- NaLiBe2As2 (space group P-3m1): PET-OMAD-S (machine-learned potential) incompressibility 50 GPa
- Sr4CdHgP2As2 (space group Pm): MACE-MPA-0 (machine-learned potential) incompressibility 34 GPa
- MgNb2Ru3 (space group P4/mmm): HSE06 incompressibility 186 GPa
- BaRh2Ga3 (space group P6/mmm): SevenNet-0 (machine-learned potential) incompressibility 87 GPa
- Mg2PtAg (space group P4/mmm): SevenNet-l3i5 (machine-learned potential) incompressibility 96 GPa
- Ta2W2Ru (space group C2/m): PBEsol incompressibility 274 GPa
- Sc2GaSi2 (space group P4/mbm): PET-OMat-S (machine-learned potential) incompressibility 89 GPa
- BaSrGa2Al2 (space group P4mm): SevenNet-0 (machine-learned potential) incompressibility 29 GPa
- La2Si (space group Cmcm): SevenNet-l3i5 (machine-learned potential) (remark: doubtful: it relaxed to a cell whose proportions differ from the given one's by over 8%) incompressibility 41 GPa
- In3ScAl2Sb6 (space group Pmm2): r2SCAN incompressibility 47 GPa
- Ta2PdSi2 (space group Immm): HSE06 incompressibility 226 GPa
- SrGa2Ge2O8 (space group P-3): SevenNet-l3i5 (machine-learned potential) incompressibility 79 GPa
- Mg3AsCl3 (space group Pm-3m): PBEsol incompressibility 53 GPa
- Mn2SiSe4 (space group Cmmm): MACE-MPA-0 (machine-learned potential) incompressibility 49 GPa
- IrNiCuAl (space group F-43m): SOGGA11 incompressibility 191 GPa
- CaThIBr5 (space group P1): rVV10 incompressibility 18 GPa